First-principles data

Compound, Functional, Remark, Result
"arsenic hop along the Si¹⁺–O–Sn linkage, where Sn takes the place of Si⁴⁺, at the interface of (110)-oriented silicon with SiO2 (model A, crossing path 34, Si–O–Si angle of 164°) subjected to +0.7% strain", "r2SCAN (VASP, on a learned potential's structure, mesh: 2, spin orbit: False)", -, formation energy relative to the atom in crystalline Si 2.95 eV; energy change in the hop -0.816 eV
a Σ3 twist (110) grain boundary in Mo with Cl for its tight atom, PET-MAD (a learned potential), -, segregation energy per defect -1.68 eV; excess volume 0.694 Å
CF(OH) insertion into H3Si-NH2, r2SCAN (Psi4), -, binding energy of the complex -51.30 kJ/mol; insertion barrier 27.15 kJ/mol; reaction energy -137.78 kJ/mol
"substitutional gallium impurity at the amorphous-Ti0.33Si0.67-on-Si contact (sample 2, atomic plane 1, Si site 3, first shell of 2 Ti and 4 Si)", "r2SCAN (VASP, relaxed, force limit: 0.01)", -, segregation energy from the bulk -1.10 eV; shift of the electron barrier 0.0567 eV; volume added by the dopant -2.38 Å³
"N hopping along S(for O)-Al(for Si⁴⁺)-O at a Si(110)/SiO2 interface, model A (around 29: Si-O-Si 143° and 157°) at -1.2% strain", PET-MAD (a learned potential), -, formation energy relative to the atom in crystalline Si 1.41 eV; energy change in the hop 3.15 eV
a (11-22) grain boundary in Ru with C in hole 1 and C for its roomy atom, "r2SCAN (our DFT code, relaxing)", -, segregation energy per defect -0.0277 eV; excess volume 0.780 Å; specific resistance 0.6719 fΩ m²
"C hopping along Si¹⁺-Si³⁺-NH(for O) at a Si(001)/SiO2 interface, model A (entry 48: Si-Si 2.38 Å, Si-O-Si 147°)", PET-MAD (a learned potential), -, energy change in the hop 2.92 eV; migration barrier 3.45 eV
"In-for-Si substitution at plane 4, site 2 (4-fold coordinated by Si) in a-Ti0.50Si0.50-on-Si contact sample 3", "a tunnelling model on r2SCAN (VASP, relaxed)", -, log10 of the contact resistivity in Ω cm² -9.16
"P_Si in the film at the a-Ti0.50(Si,Ge)0.50/Si0.5Ge0.5 interface (sample 11, site 1, coordination: 2 Ge, 2 Si)", "a tunnelling model on HSE06 (our DFT code, unrelaxed)", -, log10 of the contact resistivity in Ω cm² -8.80
"Tl hopping along Si³⁺-O-Si⁴⁺ at a thick Si(001)/SiO2 interface, model C (across 30: Si-O-Si 167°)", PET-MAD (a learned potential), -, energy change in the hop 1.09 eV; migration barrier 1.10 eV
"S-doped Ru (11-23) grain boundary (dopant at interstitial position 2, large-volume Ru site vacant)", "LDA (VASP, on a learned potential's structure)", -, segregation energy per defect -2.91 eV; boundary energy 0.471 J/m²
sulfur incorporated in the film on the Si site surrounded by 4 Ti and 2 Si atoms (site 2) in wide sample 3 of silicon contacted with amorphous Ti0.50Si0.50, "a tunnelling model on r2SCAN (VASP, unrelaxed)", -, log10 of the contact resistivity in Ω cm² -9.35
"B-for-Si substitution at plane 5, site 1 (4-fold coordinated by Si) in a-Ti0.50Si0.50-on-Si contact sample 17", "r2SCAN (VASP, relaxed)", -, segregation energy from the bulk -0.435 eV; shift of the electron barrier 0.908 eV; volume added by the dopant -13.9 Å³
oxygen adlayer formed by exposing Co(0001) to 10 langmuirs of O2 at 300 K, the mean of r2SCAN and BEEF-vdW, a bulk oxide is more stable, adsorption energy of the last O atoms -2.20 eV; mean O adsorption energy -2.46 eV
"Sb-for-Si substitution at plane 1, site 1 (4-fold coordinated by Si) in a-Pt0.50Si0.50-on-Si contact sample 1", HSE06 with spin–orbit coupling, -, segregation energy from the bulk -1.08 eV; shift of the electron barrier -0.355 eV
oxygen on a monolayer of Pt on Cu on Pt(111) at -0.5% strain, PET-MAD (a learned potential), -, O adsorption energy at 1/4 ML -1.88 eV; O adsorption energy from 1/4 to 1/2 ML -1.06 eV; O adsorption energy from 1/2 to 1 ML 0.0589 eV; upright O vibration at 1/4 ML 458 cm⁻¹
Σ5(310) Mo grain boundary with C at both interstitial site 3 and the tight substitutional site, PET-MAD (a learned potential), -, segregation energy per defect -1.82 eV; excess volume 0.744 Å
"B for Ge in plane 2 (site 2, with 4 Ge as neighbours) at a contact of amorphous Ti0.50Ge0.50 on Ge, sample 1", HSE06 with spin–orbit coupling, -, segregation energy from the bulk -0.0176 eV; shift of the electron barrier 0.206 eV
W Σ5(310) GB with F inserted into cavity 1, PET-MAD (a learned potential), -, segregation energy per defect -3.03 eV; excess volume 0.643 Å
chemisorbed oxygen on two monolayers of Zn on Re(0001) at +3% strain, PET-MAD (a learned potential), -, O adsorption energy at 1/4 ML -3.51 eV; O adsorption energy from 1/4 to 1/2 ML -3.53 eV; O adsorption energy from 1/2 to 1 ML -1.34 eV; upright O vibration at 1/4 ML 207 cm⁻¹
the reaction of HF and CH3OH with H3Si-OSiH3, CCSD(T) at the basis limit, -, barrier 0.136 eV; reaction energy -0.179 eV
"a Σ3(112) grain boundary in Cu with C in hole 1, in a 2-fold cell", "r2SCAN (our DFT code, relaxing)", -, segregation energy per defect -0.88 eV; boundary energy 0.217 J/m²; excess volume 0.330 Å; specific resistance 0.4434 fΩ m²
"Sb-doped a-Ti0.50(Si,Ge)0.50/Si0.5Ge0.5 contact stack (wide sample 10, dopant occupying Ge site 5 in the film, next to 3 Ti, 1 Ge and 1 Si)", "r2SCAN (VASP, relaxed)", -, segregation energy from the bulk -1.45 eV; shift of the electron barrier 0.0159 eV; volume added by the dopant 3.72 Å³
"P hopping along Si⁰-C(for Si³⁺)-O at a Si(110)/SiO2 interface, model C (entry 40: Si-Si 2.34 Å, Si-O-Si 140°)", PET-MAD (a learned potential), -, formation energy relative to the atom in crystalline Si 1.79 eV; energy change in the hop -0.666 eV